Computed values

Within HSE06, Nb_Zr (13-fold site) in ZnZr₆N in No. 2 (1/18 substitution) is found to have a substitution energy of 0.53 eV.
Within LDA, O_N in Mo₃TiZr₂N₆ in No. 149 (1/18 substitution) (remark: doubtful: it includes the strain energy of another functional's geometry) is found to have a substitution energy of -1.34 eV.
Within HSE06, As_Sb in silver antimonate in No. 12 (1/6 substitution) is found to have a substitution energy of 0.74 eV.
Re_Ge in LiNbO3-type zinc metagermanate in No. 161 (1/8 substitution) was studied in N12 (remark: doubtful: it includes the strain energy of another functional's geometry), where its substitution energy equals 2.39 eV.
La_Ca (site 2 of 3) in Mg₂Ca₆Sr in No. 123 (1/24 substitution) was studied in HSE06, where its substitution energy equals 0.22 eV.
Cd_Zn (next to 1 Rh, 9 Ti and 4 Zn) in Zn₂RhTi₃ in No. 99 (1/8 substitution) was studied in r2SCAN+SOC (remark: doubtful: it includes the strain energy of another functional's geometry), where its substitution energy equals 0.71 eV.
Pb_Sr (10-fold site) in tristrontium silicate in No. 140 (1/12 substitution) was studied in PBEsol, where its substitution energy equals 4.10 eV.
Within PET-OMat-S (machine-learned potential), Ta substituting for Zr in C15 ZrMo2 in Fd-3m (1 in 8) is found to have a substitution energy of 0.44 eV.
Within LDA, Cd_Al in AlIn₃AsSb₃ in No. 156 (1/4 substitution) (remark: doubtful: it includes the strain energy of another functional's geometry) is found to have a substitution energy of 0.31 eV.
Sb_Se in InCu₂SeS₂ in No. 9 (1/6 substitution) was studied in r2SCAN+rVV10 (remark: doubtful: it includes the strain energy of another functional's geometry), where its substitution energy equals 1.23 eV.
Within r2SCAN, Cu substituting for Cd (site 2 of 2) in Cd2Zn3Te5 in Cm (1 in 6) is found to have a substitution energy of 1.36 eV.
Within r2SCAN+rVV10+SOC, C substituting for P in Ba5Bi2P in P-1 (1 in 4) (remark: doubtful: it includes the strain energy of another functional's geometry) is found to have a substitution energy of 4.50 eV.
P_Te (site 3 of 3) in W₂Nb₂Se₅Te₃ in No. 1 (1/6 substitution) was studied in rev-vdW-DF2, where its substitution energy equals 0.37 eV.
Pb substituting for Ga (site 2 of 3) in GaAlO3 in Cm (1 in 9) was studied in PET-OMat-S (machine-learned potential), where its substitution energy equals 3.15 eV.
Mg_In (site 1 of 2) in In₃Pt₁₂Mn in No. 123 (1/6 substitution) was studied in PBEsol, where its substitution energy equals -0.79 eV.
P_Sn in ilmenite-type calcium stannate (1/8 substitution) was studied in r2SCAN, where its substitution energy equals 2.14 eV.